Computed values

PtNiGe2Si2 [R-3m] by PBEsol (remark: without LO-TO splitting) -> maximum zone-center phonon frequency (no LO-TO splitting) 300 cm^-1
MgIr2Sn2 [P-3m1], +0.75% biaxial strain in the (11-20) plane by PET-OMat-S (machine-learned potential) -> volume 19 Å³ per atom
Al4Se3SH4 [P1, triclinic] by optB88-vdW -> volume 21 Å³ per atom
10H-zinc monosulfide [P63mc, hexagonal], (11-20) plane strained biaxially by -0.75% by Stillinger-Weber (force field) -> ΔE vs. the undeformed cell 0.688 meV/atom, half-trace of the in-plane stress tensor (compression negative) -0.766 GPa
Mg6AlGe [P4/mmm] by LAK -> heat of formation 0.0 eV atom⁻¹
TaCoRh2 [P4/mmm, tetragonal] by HISS -> volume 13 Å³ per atom
Ti2HfBi [P4/mmm] by HSE12s -> density of states within about 0.2 eV of the Fermi energy 0.685 states/eV per atom, Fermi-surface average of v_F 3.279 10⁵ m/s, VRH shear modulus G 63.81 GPa, E_Hill 162.8 GPa, single-crystal elastic constant C11 169.3 GPa, single-crystal elastic constant C12 121.4 GPa
Zr2GaP [R-3m, rhombohedral] by PBEsol -> heat of formation -1.0 eV atom⁻¹
Ti3Nb [Cmcm, orthorhombic] by PBEsol (remark: doubtful) -> λ_ep 0.849, electron MFP at 300 K 1.490 nm
In4Al2AsPSb4 [C2, monoclinic] by HSE06 -> lowest Γ-point phonon frequency excluding acoustic modes (imaginary reported as negative) 43.55 cm^-1
MoIr3Al2 [P4/mmm, tetragonal] by HSE06 -> calculated VBM–CBM gap 0.0 eV
MgSc2Ru [P4/mmm, tetragonal] by MACE-MPA-0 (machine-learned potential) -> lowest Γ-point phonon frequency excluding acoustic modes (imaginary reported as negative) 120.7 cm^-1
Pt2NiAl3 [R3m, rhombohedral], (11-20) plane strained biaxially by -0.5% by BLYP -> calculated VBM–CBM gap 0.0 eV
NaRuPb2O6 [R3, rhombohedral] by PBEsol -> polycrystalline shear wave velocity 1.997 km/s, elastic-constant Debye temperature T_D 279.2 K
Sc2Pt2Ni2ZnIn [P-4m2] by HSE06 -> density of states within about 0.4 eV of the Fermi energy 0.454 states/eV per atom, max. Γ phonon freq. (computed cell) 279.4 cm^-1
Pb2SiC [P3m1, trigonal] by optPBE-vdW -> heat of formation 0.6 eV atom⁻¹